Computed values

clean Rh(111), C atom (bonded to 3 H and C; one of 3 alike) of intact adsorbed tBuOH, adsorption density 1.01 nm⁻²; PBEsol ΔSCF on r²SCAN+rVV10 geometries (remark: not checked against measurements); core-level C 1s binding-energy shift (relative to C bonded to 3 H and C in gaseous tBuOH, after adding the adsorbate-free surface's work function) -0.83 eV
hydroxylated alpha-phase Al$_2$O$_3$ (0001) with 15.3 × 10¹⁴ bridging OH groups per cm², C atom (in a molecule with no bond to the surface; bonded to 3 H and C; one of 12 alike) of intact adsorbed Hf(OtBu)4, adsorption density 0.73 nm⁻²; HSE06 ΔSCF on r²SCAN+rVV10 geometries (remark: not checked against measurements); core-level C 1s binding-energy shift (relative to C bonded to 3 H and C in gaseous Hf(OtBu)4) -0.81 eV
bare Ru(0001), C atom (bonded to H, 2 C and Ru; one of 5 alike) of intact adsorbed Ru(EtCp)2, coverage 0.99 per nm²; PBEsol ΔSCF on r²SCAN+rVV10 geometries (remark: not checked against measurements; at best metastable, as a reacted form is lower; the hole is probably overscreened in this small cell; a charge-transfer final state, so the main line may lie higher); core-level C 1s binding-energy shift (relative to C bonded to H, 2 C and Ru in gaseous Ru(EtCp)2, a mean over 5 such atoms, after adding the adsorbate-free surface's work function) 0.49 eV
pristine (10$\bar{1}$0)-oriented slab of wurtzite-phase ZnO, C atom (in C4H12NSi; bonded to 3 H and C; one of 2 alike) of the adsorbed product of the step SiH2(NEt2)2 → SiH2(NEt2)* + NEt2*, adsorption density 0.75 nm⁻²; r²SCAN ΔSCF on r²SCAN+rVV10 geometries (remark: not checked against measurements; the product may have lower forms); core-level C 1s binding-energy shift (relative to C bonded to 3 H and C in gaseous SiH2(NEt2)2) 0.15 eV; initial-state part of the C 1s shift (relative to C bonded to 3 H and C in gaseous SiH2(NEt2)2) 1.20 eV; final-state (screening) part of the C 1s shift (relative to C bonded to 3 H and C in gaseous SiH2(NEt2)2) -1.05 eV
diamond (C), aluminum–magnesium complex (Al$_\text{C}$–Mg$_\text{C}$), charge -1, atom: C with 3 C at 1.51 to 1.52 Å and 1 Al at 1.87 Å, 1.9 Å from the defect; PBEsol ΔSCF on r²SCAN geometries (remark: such values missed their lab check; one k-point can split like atoms by about 0.3 eV); core-level C 1s binding-energy shift (relative to the perfect crystal) -3.13 eV
hydroxylated monoclinic ZrO$_2$($\bar{1}$11) surface (4.5 bridging OH/nm²), C atom (bonded to 3 H and C; one of 4 alike) of intact adsorbed Zr(NEtMe)4, adsorption density 0.75 nm⁻²; PBEsol ΔSCF on r²SCAN+rVV10 geometries (remark: not checked against measurements; a bond of the surface opens); core-level C 1s binding-energy shift (relative to C bonded to 3 H and C in gaseous Zr(NEtMe)4) -0.70 eV
α-cristobalite SiO$_2$ (101) with silanol number α$_{OH}$ = 4.9 nm⁻² (single silanols), C atom (in a molecule with no bond to the surface; bonded to 3 H and C; one of 3 alike) of intact adsorbed tBuNHNH2, adsorption density 0.61 nm⁻²; r²SCAN ΔSCF on r²SCAN+rVV10 geometries (remark: not checked against measurements); core-level C 1s binding-energy shift (relative to C bonded to 3 H and C in gaseous tBuNHNH2, a mean over 3 such atoms) 0.64 eV; initial-state part of the C 1s shift (relative to C bonded to 3 H and C in gaseous tBuNHNH2, a mean over 3 such atoms) 1.11 eV; final-state (screening) part of the C 1s shift (relative to C bonded to 3 H and C in gaseous tBuNHNH2, a mean over 3 such atoms) -0.47 eV
β-Si$_3$N$_4$(0001) slab terminated by 6.0 NH$_2$ and 6.0 NH per square nanometer of surface, C atom (in a molecule with no bond to the surface; bonded to 3 H and N; one of 4 alike) of intact adsorbed Hf(NEtMe)4, adsorption density 0.67 nm⁻²; HSE06 ΔSCF on r²SCAN+rVV10 geometries (remark: not checked against measurements); core-level C 1s binding-energy shift (relative to C bonded to 3 H and N in gaseous Hf(NEtMe)4, a mean over 4 such atoms) -1.16 eV
amorphous HfO2 with 6.7 OH per nm², C atom (in C8H25N4Zr; bonded to 3 H and N; one of 8 alike) of reacted Zr(NMe2)4 (turned into C8H25N4Zr (with H from the slab, on Hf and O)), coverage 0.84 per nm²; PBEsol ΔSCF on r²SCAN+rVV10 geometries (remark: not checked against measurements; one small patch, and a learned potential made the glass; other products may be lower); core-level C 1s binding-energy shift (relative to C bonded to 3 H and N in gaseous Zr(NMe2)4, a mean over 8 such atoms) -0.53 eV
bixbyite-phase Y$_2$O$_3$ (111) surface after fluorination (3.1 × 10¹⁴ bridging F atoms/cm²), C atom (in C5HF6O2; bonded to 3 F and C; C-F 1.33 to 1.38 Å, C-C 1.53 Å) of reacted hexafluoroacetylacetone (enol) (split into C5HF6O2 (on Y) and H (on O)), adsorption density 0.52 nm⁻²; PBEsol ΔSCF on r²SCAN+rVV10 geometries (remark: not checked against measurements; other products may be lower; less sure, as electrons probably drifted into a level that the hole pulls down); core-level C 1s binding-energy shift (relative to C bonded to 3 F and C in gaseous Hhfac, 1.32, 1.34, 1.35 and 1.54 Å from its heavy neighbours) -1.10 eV
clean Si-Co-Si trilayer-terminated CoSi$_2$(111), C atom (bonded to 3 H and C; one of 6 alike) of intact adsorbed SiH2(NHtBu)2, adsorption density 0.91 nm⁻²; r²SCAN ΔSCF on r²SCAN+rVV10 geometries (remark: not checked against measurements; at best metastable, as a reacted form is lower); core-level C 1s binding-energy shift (relative to C bonded to 3 H and C in gaseous SiH2(NHtBu)2, after adding the adsorbate-free surface's work function) -0.45 eV
amorphous Si$_2$N$_2$O with surface densities of 1.7 NH$_2$, 3.4 OH and 3.4 NH per nm², C atom (bonded to 3 H and O; one of 4 alike) of intact adsorbed Hf(OMe)4, adsorption density 0.85 nm⁻²; r²SCAN ΔSCF on r²SCAN+rVV10 geometries (remark: not checked against measurements; one small patch, and a learned potential made the glass; the surface is metastable, as it has a lower form); core-level C 1s binding-energy shift (relative to C bonded to 3 H and O in gaseous Hf(OMe)4) -0.78 eV; initial-state part of the C 1s shift (relative to C bonded to 3 H and O in gaseous Hf(OMe)4) 0.14 eV; final-state (screening) part of the C 1s shift (relative to C bonded to 3 H and O in gaseous Hf(OMe)4) -0.92 eV